formula & case & method & remark & result \\
\hline
loss of one O atom from adsorbed MoOCl4 to the Mo(110) surface, leaving MoCl4* and O*, at a CO precoverage of 10.7 per nm² & surface cell area 1.12 nm² & harmonic transition-state theory on rev-vdW-DF2 & this method missed its lab check on clean surfaces' barriers; a pose with a barely broken bond is lower; an adsorbed state may be short-lived; it may split as it lands; the layer rearranges into a higher form than its reference, and a lower one may exist; only an estimate, as no saddle converged & log10 of the forward rate constant in s⁻¹ (200 °C) 10.0; log10 of the forward rate constant in s⁻¹ (300 °C) 10.1; log10 of the forward rate constant in s⁻¹ (400 °C) 10.1 \\
conversion of adsorbed CH3CH(CH3)OH to adsorbed CH3CH(CH2)OH plus adsorbed hydrogen on Ru(0001) covered beforehand by 1.3 DMBD per nm² & 1.59 nm² cell, dmbd: 2,3-dimethylbutadiene & harmonic transition-state theory on RPBE//rev-vdW-DF2 & may be too fast, as any rise to the separated fragments isn't counted; the reactant is unbound in this method, so this means little & log10 of the forward rate constant in s⁻¹ (200 °C) 1.6; log10 of the forward rate constant in s⁻¹ (300 °C) 3.5; log10 of the forward rate constant in s⁻¹ (400 °C) 4.7 \\
elementary step SiHF2* + * → SiHF* + F* on Ir(100) & - & harmonic transition-state theory on r2SCAN+rVV10//rev-vdW-DF2 & the same calculation in rev-vdW-DF2 missed its lab check on barriers; only an estimate, as no saddle converged; further bonds break past the saddle & log10 of the forward rate constant in s⁻¹ (200 °C) 6.8; log10 of the forward rate constant in s⁻¹ (300 °C) 7.9; log10 of the forward rate constant in s⁻¹ (400 °C) 8.7; log10 of the backward rate constant in s⁻¹ (300 °C, per site at unit coverages) 13.1 \\
the reaction RhCp(CO)2* + O* → RhCp(CO)* + CO2* on Rh(100) & - & harmonic transition-state theory on RPBE//rev-vdW-DF2 & an adsorbate's ring lies on the surface, and has nearly left its metal; only an estimate, as no saddle converged & log10 of the forward rate constant in s⁻¹ (200 °C, per site at unit coverages) 1.0; log10 of the forward rate constant in s⁻¹ (300 °C, per site at unit coverages) 2.9; log10 of the forward rate constant in s⁻¹ (400 °C, per site at unit coverages) 4.3 \\